Simulation summary

optB88-vdW//rev-vdW-DF2 gives N2H4* on Ru(0001) at an acac precoverage of 2.5 nm⁻² (1.59 nm² cell, acac: acetylacetonate) (remark: the same calculation in rev-vdW-DF2 missed its lab check on clean surfaces) an adsorption energy (negative values indicate binding) of -2.32 eV. HSE06-D3//r2SCAN+rVV10 gives a single Cl atom on hydroxylated monoclinic-phase HfO2(001) with a bridging OH density of 7.6 nm⁻² (surface coverage 0.95 /nm²) (remark: not checked against measurements) an E_ads (negative for stable adsorption) of -1.23 eV and an adsorption energy E_ads, with ½ E(Cl2) as the adsorbate reference of 0.09 eV. HSE06-D3//r2SCAN+rVV10 gives atomic O adsorbed on α-quartz SiO2(0001) with 9.7 F per nm² (coverage 0.70 per nm²) (remark: not checked against measurements; a bond of the surface opens) an E_ads (negative for stable adsorption) of -0.81 eV and an adsorption energy E_ads, with ½ E(O2) as the adsorbate reference of 1.90 eV. r2SCAN+rVV10//rev-vdW-DF2 gives MoO2I2 on B/Mo(110) at an B precoverage of 23.2 atoms/nm² (surface cell area 1.12 nm²) (remark: the same calculation in rev-vdW-DF2 missed its lab check on clean surfaces) an adsorption energy (negative values indicate binding) of -1.74 eV. ωB97M-V//r2SCAN+rVV10 predicts that trimethyl(pyrrolidino)silane adsorbed on Si(100)-(2×1), with one OH and one H on each dimer, and every OH on the same side of the row (0.85 intact molecules per nm²) (remark: not checked against measurements) has an E_ads (negative for stable adsorption) of -0.89 eV. rev-vdW-DF2//r2SCAN+rVV10 gives N2/a-Si3N4 (4.3 NH2 nm⁻², 4.3 NH nm⁻²) (0.86 intact molecules per nm²) (remark: not checked against measurements; one small patch, and a learned potential made the glass; the surface is metastable, as it has a lower form) an E_ads (negative for stable adsorption) of -0.16 eV. r2SCAN+rVV10 predicts that NH on fluorinated alpha-Al2O3(0001) with 15.3 bridge-bonded F per nm² (0.73 intact molecules per nm²) (remark: not checked against measurements; at best metastable, as a reacted form is lower in r2SCAN+rVV10) has an E_ads (negative for stable adsorption) of -0.11 eV. rev-vdW-DF2//r2SCAN+rVV10 predicts that Ti(NMe2)4 adsorbed on fluorinated monoclinic ZrO2(-111), with 18.0 F per nm² (0.75 intact molecules per nm²) (remark: not checked against measurements; the surface is metastable, as it has a lower form; a bond of the surface opens) has an E_ads (negative for stable adsorption) of -0.89 eV. rev-vdW-DF2 gives W(CO)6* on Si-terminated t-WSi2(112) (remark: this method missed its lab check) an adsorption energy (negative values indicate binding) of -0.75 eV and a formation energy w.r.t. W(s) + CH4(g) + H2O(g) + H2(g) of 10.80 eV. rev-vdW-DF2 gives CH4 adsorbate on a clean RuAl(110) substrate (1.00 intact molecules per nm²) (remark: the same calculation in r2SCAN+rVV10 missed its lab check) an E_ads (negative for stable adsorption) of -0.20 eV. RPBE-D3//r2SCAN+rVV10 predicts that pyrrole adsorbed on 4H-SiC(0001), with one OH on each top Si atom (1.02 intact molecules per nm²) (remark: not checked against measurements; an idealized termination) has an E_ads (negative for stable adsorption) of -0.40 eV. rev-vdW-DF2 predicts that HN(CH3)2 adsorbed on the Al/Co-terminated CoAl(110) surface (remark: this method missed its lab check) has an adsorption energy (negative values indicate binding) of -1.09 eV and a ΔEf (vs. CH4(g), NH3(g), H2(g)) of 0.80 eV. HSE06-D3//r2SCAN+rVV10 predicts that butanal adsorbed on hydroxylated anatase TiO2(001), with 4.7 terminal OH per nm² (coverage 0.78 per nm², intact) (remark: not checked against measurements; the real surface's reconstruction is left out; at best metastable, as a reacted form is lower in r2SCAN+rVV10; a bond of the surface opens) has an E_ads (negative for stable adsorption) of -0.83 eV. r2SCAN+rVV10//rev-vdW-DF2 predicts that adsorbed TiCl4 on the Si-terminated (111) surface of C54-phase TiSi2 at a preadsorbed Si coverage of 8.8 atoms nm⁻² (surface cell area 1.36 nm²) (remark: the same calculation in rev-vdW-DF2 missed its lab check on clean surfaces) has an adsorption energy (negative values indicate binding) of -0.54 eV and a change in E_ads with respect to the pristine surface (positive = less strongly bound) of 0.23 eV. ωB97M-V//r2SCAN+rVV10 gives OH adsorption on fluorinated rutile-phase SnO2(110) (4.7 F_t and 4.7 F_br per nm²) (0.78 intact molecules per nm²) (remark: not checked against measurements; depends on the slab's thickness) an E_ads (negative for stable adsorption) of -0.49 eV. ωB97M-V//r2SCAN+rVV10 gives AlCl3 adsorbed on AlN(0001), with NH2 on three in four of the top Al atoms and NH3 on the rest (coverage 1.00 per nm², intact) (remark: not checked against measurements; the slab has an unscreened polarization field; counts from the monomer, though the vapour can be largely dimers) an E_ads (negative for stable adsorption) of -2.52 eV. rev-vdW-DF2 predicts that Al(iPr)3 adsorbed on bare Cu(111) (coverage 0.67 per nm², intact) (remark: the same calculation in r2SCAN+rVV10 missed its lab check) has an E_ads (negative for stable adsorption) of -1.09 eV. r2SCAN+rVV10//rev-vdW-DF2 predicts that CH3 adspecies on the Si termination of NiSi2(111) (remark: the same calculation in rev-vdW-DF2 missed its lab check) has an adsorption energy (negative values indicate binding) of -2.71 eV and a formation energy w.r.t. CH4(g) + H2(g) of -0.36 eV.